Computed values

Q: What does r²SCAN give for SrNiCuGe [R3m, no. 160]?
A: The elastic constant C11 is 175 GPa, the elastic constant C12 is 66.2 GPa, the elastic constant C13 is 23.6 GPa, the elastic constant C33 is 111 GPa, the elastic constant C44 is 14.3 GPa and the elastic constant C14 is 0.6 GPa.

Q: What does r²SCAN give for La3Rh2Si4 [C2/m, no. 12]?
A: The elastic constant C11 is 139 GPa, the elastic constant C12 is 77.5 GPa, the elastic constant C13 is 67.3 GPa, the elastic constant C22 is 158 GPa, the elastic constant C23 is 83.4 GPa and the elastic constant C33 is 142 GPa.

Task: estimate the r²SCAN result for Ti3Ru2Pt [P4/mmm, no. 123].
Answer: elastic constant C11 324 GPa, elastic constant C12 164 GPa, elastic constant C13 172 GPa, elastic constant C33 323 GPa, elastic constant C44 79.3 GPa and elastic constant C66 84.7 GPa

Q: What does r²SCAN give for Bi4V2O11 [P-1, no. 2]?
A: The elastic constant C44 is 48.6 GPa, the elastic constant C55 is 36.5 GPa, the elastic constant C66 is 38.1 GPa, the elastic constant C14 is -5.6 GPa, the elastic constant C15 is -4.0 GPa and the elastic constant C16 is -16.1 GPa.

Q: What does r²SCAN give for Zr2CuGe4 [Cmcm, no. 63]?
A: The elastic constant C44 is 89.9 GPa, the elastic constant C55 is 103 GPa and the elastic constant C66 is 90.2 GPa.

Task: estimate the r2SCAN+rVV10 result for BaAgAuSiTe4 [C2, no. 5] (remark: elastically unstable).
Answer: elastic constant C44 8.9 GPa, elastic constant C55 11.0 GPa, elastic constant C66 5.0 GPa, elastic constant C15 -13.2 GPa, elastic constant C25 0.3 GPa and elastic constant C35 -9.8 GPa

Q: What does r²SCAN give for Cd2Ge3O8 [C2/m]?
A: The elastic constant C44 is 83.0 GPa, the elastic constant C55 is 58.0 GPa, the elastic constant C66 is 26.3 GPa, the elastic constant C15 is 8.9 GPa, the elastic constant C25 is -5.0 GPa and the elastic constant C35 is -47.9 GPa.

Task: estimate the r²SCAN result for Na6Hf2O7 [P-1, no. 2].
Answer: elastic constant C24 3.5 GPa, elastic constant C25 -4.2 GPa, elastic constant C26 -3.1 GPa, elastic constant C34 9.1 GPa, elastic constant C35 -3.7 GPa and elastic constant C36 -0.1 GPa